crystal & symmetry & method & width of hyperbolic range [eV] & mean interband ε2 from 800 to 2500 nm \\
\hline
In2Pt8Sb & #123 & DFT (r2SCAN) & 0.00 & 41 \\
LaAgAl & C2/m & DFT (r2SCAN) & 0.00 & 30 \\
Al3PdRh2 & #123 & DFT (r2SCAN) & 0.00 & 28 \\
Cu5Mg7Ca & #44 & DFT (r2SCAN) & 0.00 & 47 \\
AgInBi2 & P4/mmm & r2SCAN+rVV10 & 0.00 & 49 \\
In2GaBi & P21/m & r2SCAN+rVV10 & 0.00 & 86 \\
PtLaGeO & #129 & DFT (r2SCAN) & 1.22 & 6.8 \\
GaMg14Sb & #38 & DFT (r2SCAN) & 0.00 & 88 \\
La2Ni4AgSn3 & P-4m2 & DFT (r2SCAN) & 0.00 & 26 \\
Ca3Pd3Sn & Cmcm & DFT (r2SCAN) & 0.00 & 37 \\
Bi6AuPt & #148 & r2SCAN+rVV10 & 0.00 & 76 \\
MoTiB3 & #63 & DFT (r2SCAN) & 0.00 & 43 \\
Zn6Au2Ti & #12 & DFT (r2SCAN) & 0.00 & 45 \\
In2ZnMg8 & #71 & DFT (r2SCAN) & 0.00 & 51 \\
Nb3V3Rh2 & Pmm2 & DFT (r2SCAN) & 0.00 & 71 \\
Sc5Pt2Au & Pbam & DFT (r2SCAN) & 0.00 & 35 \\
Ni4GeSb & Cmcm & DFT (r2SCAN) & 0.00 & 48 \\
Sr2Ag5Zn4 & Fmmm & DFT (r2SCAN) & 0.00 & 51 \\
CuPtPdHf & #119 & DFT (r2SCAN) & 0.18 & 10 \\
IrPbBr6 & #12 & r2SCAN+rVV10 & 0.29 & 1.4 \\
Cu2Pd5Nb & #139 & DFT (r2SCAN) & 0.00 & 42 \\
Ir2RuMg2Sc5 & #127 & DFT (r2SCAN) & 0.00 & 46 \\
PdNi3Sr2As4 & #115 & DFT (r2SCAN) & 0.00 & 33 \\
In4Ca & #12 & DFT (r2SCAN) & 0.00 & 42 \\
GaInPd2Ba & #129 & DFT (r2SCAN) & 0.00 & 41 \\
Y2Pd3AuGe4 & P-4m2 & DFT (r2SCAN) & 0.00 & 27 \\
AuRhTa2 & #123 & DFT (r2SCAN) & 0.00 & 39 \\
Al4Cu8La & #139 & DFT (r2SCAN) & 0.00 & 50 \\
Sn2InY & #123 & DFT (r2SCAN) & 0.00 & 50 \\
Pd2SrGeSb & #129 & DFT (r2SCAN) & 0.00 & 30 \\
Ba2Pd4ZnIn3 & P-4m2 & DFT (r2SCAN) & 0.00 & 33 \\
PdCu2Ge & #69 & DFT (r2SCAN) & 0.00 & 34 \\